{"formula": "Pt2Mo-type VNi2", "sg": "Immm", "case": "(100) surface, 7.5 Å film", "xc": "LDA", "average DOS within approximately ±0.2 eV of the Fermi level [states/eV per atom]": 1.106}